DFT results

1. Mg₃Pb₃Se₂Te₄ [Cm]: HSE12s calculated lowest direct band-gap energy E_dir 1.933 eV
2. SnSrS₃ [Pm3̄m], at 12 GPa: vdW-DF-cx electronic density of states near the Fermi level (within about 0.2 eV) 0.363 states/eV per atom, polycrystalline shear modulus in the Voigt-Reuss-Hill approximation 41.87 GPa, Hill-averaged Young's modulus 111.4 GPa, C11 222.6 GPa, C12 52.18 GPa, C44 24.90 GPa
3. CoTaSc₂ [Imm2], +1% biaxial strain in the (010) plane: r2SCAN+rVV10 electronic density of states near the Fermi level (within about 0.2 eV) 0.705 states/eV per atom, average vF 3.128 10⁵ m/s, E_strained − E_unstrained 2.594 meV atom⁻¹, average in-plane normal stress (+ tensile, − compressive) 2.399 GPa
4. RuCu2Al3 [P-3m1]: DFT (PBEsol) (remark: without LO-TO splitting) highest-frequency Γ mode without LO–TO splitting 331 cm-1